Computed values

InRhFeHf (F-43m, no. 216) / r²SCAN / volume per atom: 15.7 Å³ per atom
cesium sodium scandium chloride double perovskite (Fm-3m, no. 225), (001) in-plane biaxial strain of +2% / r²SCAN / volume per atom: 29.9 Å³ per atom
Cu$_{6}$Ni (C2/m, no. 12), under uniaxial strain of -0.75% in the [010] direction / MEAM (force field) / volume per atom: 11.6 Å³ per atom
NbMo7 (P4/mmm), at 20 GPa / r²SCAN / volume per atom: 14.9 Å³ per atom